With r²SCAN, we obtain for CaNiH3 (Pm-3m) an E_f of -0.52 eV per atom.